Simulation summary

When Au₅MoP₄ (space group No. 2) is calculated with r2SCAN+rVV10, the atomic volume is 17.1 Å3/atom.
We ran r2SCAN on Ca₃AsP (space group No. 62) and found that its atomic volume is 26.1 Å3/atom.
We ran r2SCAN on chalcopyrite BeSiAs₂ (space group No. 122) and found that its atomic volume is 18.9 Å3/atom.
When CmCoGa (space group No. 189) is calculated with r2SCAN, the atomic volume is 18.1 Å3/atom.
When Ni₂Zr₅Th (space group No. 38) is calculated with r2SCAN, the atomic volume is 21.0 Å3/atom.
We ran r2SCANh on Zn₄AsSe₂I (space group No. 121) and found that its atomic volume is 24.7 Å3/atom.
We ran r2SCAN on Mg4In2O6(O2) (space group P-1) and found that its atomic volume is 10.8 Å3/atom.
We ran r2SCAN+rVV10 on SnBiLaS₅ (space group No. 10) and found that its atomic volume is 22.8 Å3/atom.
We ran r2SCAN on SbAs (space group R-3m) and found that its atomic volume is 29.4 Å3/atom.
When Pd₃NbTe₃ (space group No. 62) is calculated with r2SCAN+rVV10, the atomic volume is 21.9 Å3/atom.
When Al₂AgCr (space group No. 99) is calculated with r2SCAN, the atomic volume is 15.5 Å3/atom.
When C₁₆TeS₂ (space group No. 1) (spin-unpolarized) is calculated with r2SCAN+rVV10, the atomic volume is 12.8 Å3/atom.
When ZrSr₂Se₄ (space group No. 8) is calculated with r2SCAN, the atomic volume is 30.1 Å3/atom.
When LiCuO2 (space group P21/c) is calculated with r2SCAN+U, the atomic volume is 8.9 Å3/atom.
We ran r2SCANh on WZnLuNaO₆ (space group No. 4) and found that its atomic volume is 11.2 Å3/atom.
When Co₂LaF₇ (space group No. 62) is calculated with r2SCAN+U, the atomic volume is 13.1 Å3/atom.
When ScFeCoO₄ (space group No. 160) is calculated with r2SCAN+U, the atomic volume is 11.5 Å3/atom.
When AlAg₅S₄ (space group No. 4) is calculated with r2SCAN+rVV10, the atomic volume is 19.5 Å3/atom.
We ran r2SCAN+rVV10 on SnSF₂ (space group No. 2) and found that its atomic volume is 19.3 Å3/atom.
We ran r2SCAN+rVV10 on GeSb₂Se₇ (space group No. 2) and found that its atomic volume is 29.4 Å3/atom.
We ran r2SCAN on Co₃Mn (space group No. 194) and found that its atomic volume is 11.5 Å3/atom.
When SnSc₂Se₅ (space group No. 13) is calculated with r2SCAN+rVV10, the atomic volume is 25.0 Å3/atom.
When LiNiSiO4 (space group Pnma) is calculated with r2SCAN+U, the atomic volume is 9.3 Å3/atom.
When WZr₂O₇ (space group No. 5) is calculated with r2SCAN+rVV10, the atomic volume is 12.4 Å3/atom.